First-principles data

## PbSi5C6 in P3m1
DFT (PBE) results
unit cell dimension a: 3.201 Å
c-axis length: 15.88 Å
calculated density: 4.945 g/cm^3
mean distance to the closest neighbouring atom: 1.913 Å